Simulation summary

Task: estimate the r2SCAN result for Al2Pt2Ca (#139).
Answer: magnetic moment 0.00 μB/atom

Task: estimate the r2SCAN+rVV10 result for Fe(C2H2N9)2·4H2O (#14) (remark: the magnetic order is undecided).
Answer: magnetic moment 0.00 μB/atom

Q: What does r2SCAN+rVV10 give for the (131) surface of SrPtSi2 (Cmcm)?
A: The work function is 3.64 eV.

Q: What does r2SCAN+rVV10, against HSE06's band edges give for a F interstitial defect in CdHg2MgTe4 (#121)?
A: The defect's donor level, below the conduction-band bottom is 0.88 eV, the defect's acceptor level, above the valence-band top is 0.23 eV and the defect's deepest level, from the nearer band edge is 0.23 eV.

Q: What does r2SCAN give for Cd2SiS4 (I-4)?
A: The magnetic moment is 0.00 μB/atom.

Q: What does HSE06 give for TiLaNaO4 (#36)?
A: The theoretical band gap is 3.74 eV.

Q: What does r2SCAN give for RhNi2B (#63)?
A: The theoretical band gap is 0.00 eV.

Task: estimate the HSE06 result for Rb2TeO3 (#12).
Answer: magnetic moment 0.00 μB/atom